Formula; Symmetry; Case; experiment; Theory; Remark; Result
Ga2PtZr (001); Pnma, #62; 14.8 Å thick layer; -; r2SCAN+SOC; -; work function 4.0 eV
rock-salt SnSe; -; Nb on the Sn site, with 6.25% niobium; -; DFT-r2SCAN; -; "lattice constant a 5.991 Å; mean distance from the doped site to its 6 nearest neighbours 2.822 Å; change in volume per atom -1.213 %"
Cu4Ag5; I4mm, #107; neutral Ag-site vacancy (site 1 of 5), Ag-rich environment, 36 atoms per supercell; -; PET-OMat-S (machine-learned potential); -; formation energy 0.7 eV
Ga8Se3S5; P3m1; neutral Se-on-S antisite (site 3 of 5), 48-atom cell; -; DD-r2SCANH; -; "calculated widest gap near the Fermi level 2.627 eV; calculated gap between filled and empty levels 2.627 eV"
AlHg2BaGe; C2, #5; -; -; DFT-PBEsol; -; volume 25 Å³ per atom
U2Ce2B3C5; Pmm2, #25; -; -; DFT-HSE06; -; calculated band gap 0.0 eV
SnAg (100); I4/m, #87; 15.9 Å thick layer; -; DFT-HSE06; -; calculated band gap 0.0 eV
AuCuF5; C2/c, #15; Cl on the F site (next to 1 Au), on 1 of 20 sublattice sites; -; r2SCAN+D3(BJ); -; "lattice constant a 7.183 Å; lattice constant b 8.053 Å; lattice constant c 6.788 Å; mean distance from the doped site to its nearest neighbour 2.253 Å; change in volume per atom 3.886 %"
ZrHf2Cu6As6; P-31m, #162; -; -; DFT-r2SCAN; -; formation energy -0.5 eV per atom
RaCoN3; C2/m; -; -; DFT-r2SCAN; -; "lattice constant a 11.45 Å; lattice constant b 4.510 Å; lattice constant c 7.800 Å; density 5.494 g/cm³; mean distance to the nearest neighbour 1.730 Å; β of the conventional cell 101.1 °"
Hf2SiGeO8; I-4m2, #119; -; -; DFT-PBEsol; -; "density 7.300 g/cm³; mean distance to the nearest neighbour 1.759 Å; lattice constant a 6.610 Å; lattice constant c 6.098 Å; mean distance from Si to its 4 nearest neighbours 1.641 Å"
VYO4; I41/amd, #141; Sc on the Y site, on 1 of 6 sublattice sites; undoped VYO4 (I41/amd): band gap = 3.8 eV; DFT-r2SCAN; -; "calculated widest gap near the Fermi level 3.266 eV; calculated gap between filled and empty levels 3.266 eV"
double perovskite TiLa2MgO6; -; Si on the O site (site 3 of 3), on 1 of 24 sublattice sites; -; SCAN+rVV10; -; "net spin moment of the cell 2 μB; largest spin moment on one atom 0.466 μB"
VNbTaC2; R3m, #160; -; -; DFT-r2SCAN; -; density of states within about 0.4 eV of the Fermi level 0.460 states/eV per atom
inverse perovskite InSc3N; -; Cd on the In site, on 1 of 7 sublattice sites; -; DFT-r2SCAN; -; density of states within about 0.4 eV of the Fermi level 0.435 states/eV per atom
InZn4Ag3La2; P-4m2, #115; neutral Ag-site vacancy (4-fold site), 30-atom supercell, elemental reference states; -; BLYP; doubtful: it includes the strain energy of another functional's geometry; formation energy 0.7 eV